First-principles data

[r2SCAN] Au4 Ba3 Pd4 Pt1 (P2), 2/2 superlattice: average nearest-neighbor distance around Pd (CN = 6) = 2.804 Å, average nearest-neighbor distance around Au (CN = 6) = 2.843 Å